Computed values

crystal & space group & case & method & remark & activation energy of diffusion with equilibrium vacancies, Hf-rich [eV] & activation energy of diffusion with equilibrium vacancies, N-rich [eV] \\
\hline
HfN & Fm-3m & Rh migration by the vacancy mechanism, on Hf's site, paired with a vacancy of Hf, rich limits set by the pure elements or spontaneous vacancies, ignoring other compounds & optB86b-vdW on r2SCAN geometries & the same calculation in r2SCAN missed its lab check; diffusion in real samples may be far faster & 4.49 & 2.83 \\